Computed values

Ca2Au2Al, (100) film, about 15 Å thick (on the ordered crystal's own axes), with Ag for the outermost Au | r2SCAN | calculated Eg 0.00 eV
Hf5SSe8Te [Cm], 2D sheet, 2 monolayers | HSE03 | calculated Eg 0.93 eV